formula & functional & remark & mass density ρ$_m$ [g/cm3] \\
\hline
iron-cobalt-boron-phosphorus glass (75 at.% Fe, 5 at.% Co, 10 at.% B and 10 at.% P) & DFT-r2SCAN & a learned potential made the glass & 7.28 \\